Calculated properties

| crystal | symmetry | functional | B0 [GPa] |
|---|---|---|---|
| Hf₄NiAl | #97 | PET-OMat-S (machine-learned potential) | 109 |
| Pb2BiI | R-3m | DFT-r2SCAN | 31 |
| Zr₃S₂Se₂Te₂ | #156 | rVV10 | 33 |
| ScRhNiZn | #216 | DFT-PBEsol | 156 |
| RhPtIrAl₃ | #99 | DFT-PBEsol | 219 |
| Zr3Sc3Ru2Pd4 | I4/mmm | DFT-PBEsol | 151 |
| K2AlTlTe4 | I-42m | DFT-PBEsol | 20 |
| SnPt₃O₈ | #12 | DFT-PBEsol | 210 |
| Mg₂CdO₃ | #164 | PET-OMAD-S (machine-learned potential) | 149 |
| YZr₃Al₈ | #160 | DFT-PBEsol | 110 |
| Y₃InO | #221 | DFT-PBEsol | 90 |
| Sc₂GaN₃ | #164 | DFT-PBEsol | 217 |
| Hf₃ZrN₄ | #25 | PET-OMAD-S (machine-learned potential) | 242 |
| Ti₂CrFe | #225 | MACE-MPA-0 (machine-learned potential) | 189 |
| Al₂S₂Se | #44 | DFT-r2SCAN | 36 |
| HfZr₂RuN₄ | #139 | PET-OMat-S (machine-learned potential) | 243 |
| W3VN4 | P3m1 | PET-OMat-S (machine-learned potential) | 280 |
| WRu₂Ir | #123 | DFT-PBEsol | 357 |
| Ba2SiGe | Amm2 | MACE-MPA-0 (machine-learned potential) | 30 |
| BaPbC₄N₄S₄ | #5 | PET-OMAD-S (machine-learned potential) | 22 |
| Mg₄STe₃ | #31 | DFT-PBEsol | 41 |
| Ag₂SbS₃ | #44 | DFT-PBEsol | 40 |
| Mg₂SnGeO₆ | #146 | DFT-r2SCAN | 173 |
| NbNi₅ | #65 | MACE-MPA-0 (machine-learned potential) | 211 |